DFT results

Formula	System	Theory	Remark	Result
Cl/Si0.5Ge0.5(100)-(2×1) with two Cl per dimer, one on each atom	I atom (bonded to Ge of the surface) of reacted SiH2I2 (split into ClH2ISi (with Cl from the slab, with no bond to the surface) and I (on Ge)), adsorbed at an areal density of 0.82/nm²	r2SCAN on r2SCAN+rVV10 geometries	one random arrangement of the alloy; other products may be lower	ground-state QTAIM charge of I -0.25 e; QTAIM charge of I in the presence of the core hole, including the hole's charge 0.22 e; Bader electrons gained by the adsorbate upon core-hole creation (overestimates the charge transfer) 0.49
hydroxylated (0001) surface of wurtzite ZnO with 5.6 bridging OH groups per nm²	I atom (in I3Sn; bonded to Sn, and to Zn of the surface; one of 2 alike) of the adsorbed product of the step O-H* + SnI4 → O-SnI3* + HI, adsorbed at an areal density of 0.92/nm²	r2SCAN on r2SCAN+rVV10 geometries	the slab has an unscreened polarization field; the product may have lower forms	ground-state QTAIM charge of I -0.52 e; QTAIM charge of I in the presence of the core hole, including the hole's charge 0.08 e; Bader electrons gained by the adsorbate upon core-hole creation (overestimates the charge transfer) 0.28; initial-state I 3d5/2 CLS range over like atoms (max − min) 0.12 eV